Calculated properties

HSE06 on r2SCAN+rVV10 geometries run on 180° ferroelectric domain wall lying in the (11-20) plane of wurtzite CdSe, IDB with armchair geometry (remark: not checked against measurements) finished: domain wall energy = 101.7 mJ/m², DW migration barrier (whole wall, one step) = 92.7 mJ/m²
DFT-PBEsol run on the 180° domain wall on (10-10) in wurtzite GaN, the zigzag inversion boundary IDB*, at -1% biaxial strain across the polar axis (remark: not checked against measurements) finished: domain wall energy = 338.3 mJ/m², DW migration barrier (whole wall, one step) = 578.4 mJ/m², difference in polarization between the domains on either side of the wall = 275.6 μC/cm²
HSE06 on r2SCAN+rVV10 geometries run on 180° ferroelectric domain wall lying in the (10-10) plane of wurtzite Al0.833Sc0.083B0.083N, IDB* boundary (zigzag), random-alloy model with 216 sites, one configuration only (remark: not checked against measurements; the walls aren't all flat) finished: domain wall energy = 242 mJ/m², average domain wall migration barrier per unit area for a one-step advance of a flat wall = 503 mJ/m²
LDA on r2SCAN+rVV10 geometries run on 180° ferroelectric domain wall lying in the (10-10) plane of wurtzite Zn0.667Mg0.333O, IDB* boundary (zigzag), random-alloy model with 216 sites, one configuration only (remark: not checked against measurements) finished: domain wall energy = 176 mJ/m², average domain wall migration barrier per unit area for a one-step advance of a flat wall = 232 mJ/m²
HSE06 on r2SCAN+rVV10 geometries run on (010) 180° DW in polar Pca21-phase Hf0.5Zr0.5O2, with the tetragonal pattern reversed and the polar layers in register, which is locally Pbca, cations ordered in planes that alternate along c, at +2% biaxial strain across the polar axis (remark: not checked against measurements) finished: domain wall energy = 47.2 mJ/m², domain-wall migration barrier for a one-step move of the whole wall, oxygen crossing the cation plane = 277.5 mJ/m²
LDA on r2SCAN+rVV10 geometries run on (100) 180° DW in polar Pca21-phase ZrO2, same tetragonal pattern in both domains, no polar-layer offset, 0% strain along a and +1.5% along b, both perpendicular to the polarization (remark: not checked against measurements) finished: domain wall energy = 186.5 mJ/m², DW motion barrier for a uniform one-step displacement of the whole wall, O confined to its cation tetrahedron = 76.3 mJ/m²
r2SCAN+rVV10 run on 180° ferroelectric domain wall lying in the (10-10) plane of wurtzite Al0.250Ga0.750N, IDB* boundary (zigzag), random-alloy model with 216 sites, one configuration only (remark: not checked against measurements) finished: domain wall energy = 329 mJ/m², average domain wall migration barrier per unit area for a one-step advance of a flat wall = 567 mJ/m²
HSE06 on r2SCAN+rVV10 geometries run on (100) 180° DW in polar Pca21-phase HfO2, tetragonal pattern retained, polar layers in registry, -1% biaxial strain perpendicular to the polar axis (remark: not checked against measurements) finished: domain wall energy = 243.5 mJ/m², DW motion barrier for a uniform one-step displacement of the whole wall, O confined to its cation tetrahedron = 106.0 mJ/m²
r2SCAN+rVV10 run on 180° domain wall on (10-10) in R3c LiNbO3, X-wall configuration, biaxial strain η = -2% in the plane perpendicular to the spontaneous polarization (remark: not checked against measurements; the cell's two walls differ) finished: domain wall energy = 208.8 mJ/m², DW migration barrier (whole wall, one step) = 33.2 mJ/m², activationless field for motion of the whole domain wall at 0 K = 5.5 MV/cm
DFT-PBEsol run on 180° ferroelectric domain wall lying in the (31-40) plane of wurtzite ZnO, kinked IDB*, kink spacing 3½ cells, migrating by kink motion (remark: not checked against measurements) finished: domain wall energy = 178.6 mJ/m², DW migration barrier (whole wall, one step) = 63.6 mJ/m², difference in polarization between the domains on either side of the wall = 170.6 μC/cm²
r2SCAN+rVV10 run on 180° domain wall on the (100) plane in tetragonal PbTi0.750Zr0.250O3, one random 180-site configuration (remark: not checked against measurements) finished: domain wall energy = 166 mJ/m², average domain wall migration barrier per unit area for a one-step advance of a flat wall = 62 mJ/m²
LDA on r2SCAN+rVV10 geometries run on 180° ferroelectric domain wall lying in the (10-10) plane of wurtzite Al0.667Zn0.167Hf0.167N, IDB* boundary (zigzag), random-alloy model with 216 sites, one configuration only (remark: not checked against measurements) finished: domain wall energy = 191 mJ/m², average domain wall migration barrier per unit area for a one-step advance of a flat wall = 307 mJ/m²